At the r2SCAN+rVV10 level, La₄PdSe₂S (space group P2/m) shows a hyperbolic window width of 0.00 eV and an avg. Im ε_inter for λ from 800 to 2500 nm of 21.
At the r2SCAN level, Ba₂Sn₆Bi (space group P3̄m1) shows a hyperbolic window width of 0.00 eV and an avg. Im ε_inter for λ from 800 to 2500 nm of 49.
According to r2SCAN, Y4Ir2Au (space group R-3m) has a hyperbolic window width of 0.00 eV and an avg. Im ε_inter for λ from 800 to 2500 nm of 24.
At the r2SCAN level, ScNi6B4 (space group I-42m) shows a hyperbolic window width of 0.00 eV and an avg. Im ε_inter for λ from 800 to 2500 nm of 52.
According to r2SCAN, InSn₂S₃ (space group Immm) has a hyperbolic window width of 0.03 eV and an avg. Im ε_inter for λ from 800 to 2500 nm of 14.
At the r2SCAN level, BaMg2Ir (space group Cmcm) shows a hyperbolic window width of 0.00 eV and an avg. Im ε_inter for λ from 800 to 2500 nm of 24.
At the r2SCAN level, Li₃Mg₁₃ (space group Amm2) shows a hyperbolic window width of 0.00 eV and an avg. Im ε_inter for λ from 800 to 2500 nm of 55.
According to r2SCAN, La₂Pt₈Ge (space group Amm2) has a hyperbolic window width of 0.00 eV and an avg. Im ε_inter for λ from 800 to 2500 nm of 42.
According to r2SCAN, Ni2PdPt3 (space group P4/mmm) has a hyperbolic window width of 0.00 eV and an avg. Im ε_inter for λ from 800 to 2500 nm of 53.
At the r2SCAN level, Mg6InBi (space group P4/mmm) shows a hyperbolic window width of 0.00 eV and an avg. Im ε_inter for λ from 800 to 2500 nm of 35.
According to r2SCAN, YPdSb₂ (space group P4/nmm) has a hyperbolic window width of 0.00 eV and an avg. Im ε_inter for λ from 800 to 2500 nm of 38.
According to r2SCAN, Sc₂Pd₃Ga₂ (space group C2/m) has a hyperbolic window width of 0.00 eV and an avg. Im ε_inter for λ from 800 to 2500 nm of 42.
According to r2SCAN, CaNiIn4 (space group Cmcm) has a hyperbolic window width of 0.00 eV and an avg. Im ε_inter for λ from 800 to 2500 nm of 43.
At the r2SCAN level, Sc₆Rh₅Ir (space group Cmmm) shows a hyperbolic window width of 0.00 eV and an avg. Im ε_inter for λ from 800 to 2500 nm of 47.
According to r2SCAN, SrIrO3 (space group C2/c) has a hyperbolic window width of 0.00 eV and an avg. Im ε_inter for λ from 800 to 2500 nm of 4.7.
According to r2SCAN, Y₃Rh₇Si₄ (space group C2/m) has a hyperbolic window width of 0.00 eV and an avg. Im ε_inter for λ from 800 to 2500 nm of 42.
At the r2SCAN level, Sr₂Pt₃Zn₄Al (space group P4̄m2) shows a hyperbolic window width of 0.00 eV and an avg. Im ε_inter for λ from 800 to 2500 nm of 39.
At the r2SCAN level, TiVMo₄ (space group P4/mmm) shows a hyperbolic window width of 0.00 eV and an avg. Im ε_inter for λ from 800 to 2500 nm of 47.
According to r2SCAN, Ru2Rh (space group Cmcm) has a hyperbolic window width of 0.00 eV and an avg. Im ε_inter for λ from 800 to 2500 nm of 87.
According to r2SCAN, Ca₂Ir₃PdGa₄ (space group P4̄m2) has a hyperbolic window width of 0.00 eV and an avg. Im ε_inter for λ from 800 to 2500 nm of 43.
According to r2SCAN, Hf₂N (space group I4₁/amd) has a hyperbolic window width of 0.00 eV and an avg. Im ε_inter for λ from 800 to 2500 nm of 27.
According to r2SCAN, CaYAgZn (space group P4mm) has a hyperbolic window width of 0.00 eV and an avg. Im ε_inter for λ from 800 to 2500 nm of 39.
According to r2SCAN, Pd₆GeSb (space group P4/mmm) has a hyperbolic window width of 0.00 eV and an avg. Im ε_inter for λ from 800 to 2500 nm of 29.
At the r2SCAN level, Y₃Cu₄Al₂ (space group C2/m) shows a hyperbolic window width of 0.00 eV and an avg. Im ε_inter for λ from 800 to 2500 nm of 43.